DFT results

Crystal & Case & Theory & Remark & Fraction of sites for which q = +1 is the stable charge state [%] \\
\hline
H interstitial in amorphous In-Sn-Zn-O (In:Sn:Zn = 1:1:1) & n = 18 electron-trap sites, EF = E_CBM & r²SCAN & a learned potential made the glass; not checked against measurements & 100 \\
interstitial H in amorphous In-Ge oxide (In:Ge = 5:1) & 18 sampled sites that can trap electrons, Fermi level at the conduction band minimum & HISS & a learned potential made the glass; not checked against measurements & 100 \\
H interstitial in amorphous In-Ga-Sn-O (In:Ga:Sn = 4:1:1) & n = 18 electron-trap sites, EF = E_CBM & HISS & a learned potential made the glass; not checked against measurements & 100 \\